{"compound": "PdZn5", "space_group": "P-62m", "method": "r2SCAN meta-GGA", "formation energy [eV per atom]": -0.25}
{"compound": "C3H10CuO8", "space_group": "P-1", "method": "r2SCAN+rVV10", "formation energy [eV per atom]": -0.96}
{"compound": "MgCuAuGa", "space_group": "F-43m", "method": "r2SCAN meta-GGA", "formation energy [eV per atom]": -0.25}
{"compound": "KMn8O16", "space_group": "P-1", "method": "r2SCAN+U", "formation energy [eV per atom]": -1.92}
{"compound": "La2MgPd3Sb4", "space_group": "P-4m2", "method": "r2SCAN meta-GGA", "formation energy [eV per atom]": -0.91}
{"compound": "Rb3NpF8", "space_group": "I4/mmm", "method": "r2SCAN+U", "formation energy [eV per atom]": -3.35}
{"compound": "NpRuSbH2", "space_group": "Cmcm", "method": "r2SCAN meta-GGA", "formation energy [eV per atom]": -0.52}
{"compound": "HfZr2Rh", "space_group": "Cmcm", "method": "r2SCAN meta-GGA", "formation energy [eV per atom]": -0.45}
{"compound": "Sr4LaSe5", "space_group": "I4/mmm", "method": "r2SCAN+rVV10", "formation energy [eV per atom]": -2.34}
{"compound": "lead titanate (PbTiO3)", "space_group": "Imma", "method": "r2SCAN meta-GGA", "formation energy [eV per atom]": -2.52, "experiment": "PbTiO3 (P4mm): formation enthalpy -1195 kJ/mol (298 K)"}
{"compound": "C13H14N6O3", "space_group": "P-1", "method": "r2SCAN+rVV10", "formation energy [eV per atom]": -0.06}
{"compound": "Ba3Ga4Si2", "space_group": "C2/m", "method": "r2SCAN meta-GGA", "formation energy [eV per atom]": -0.58}
{"compound": "As8Se3", "space_group": "R-3m", "method": "r2SCAN+rVV10", "formation energy [eV per atom]": -0.04}
{"compound": "Y2Ni4SbAs3", "space_group": "P-4m2", "method": "r2SCAN meta-GGA", "formation energy [eV per atom]": -0.75}
{"compound": "CePu2O4", "space_group": "Fd-3m", "method": "r2SCAN+U", "formation energy [eV per atom]": -3.33}
{"compound": "RbK2Na2As4", "space_group": "C2/m", "method": "r2SCAN+rVV10", "formation energy [eV per atom]": -0.58}
{"compound": "MnIr5", "space_group": "Cm", "method": "r2SCAN meta-GGA", "formation energy [eV per atom]": -0.12}
{"compound": "LiSr2LaTe4", "space_group": "P2/m", "method": "r2SCAN+rVV10", "formation energy [eV per atom]": -1.78}
{"compound": "CuCoIrO6", "space_group": "P31c", "method": "r2SCAN+U", "formation energy [eV per atom]": -0.80}
{"compound": "alpha-Na2CuP2O7", "method": "r2SCAN meta-GGA", "formation energy [eV per atom]": -2.17}
{"compound": "Sr8Sb5S", "space_group": "I-4", "method": "r2SCAN+rVV10", "formation energy [eV per atom]": -1.39}
{"compound": "CaPd4Sn2", "space_group": "I4/mcm", "method": "r2SCAN meta-GGA", "formation energy [eV per atom]": -0.67}
{"compound": "C2H2N4O12", "space_group": "P2_1/c", "method": "r2SCAN+rVV10", "formation energy [eV per atom]": -0.33}
{"compound": "TiTa2B2", "space_group": "P4/mbm", "method": "r2SCAN meta-GGA", "formation energy [eV per atom]": -0.73}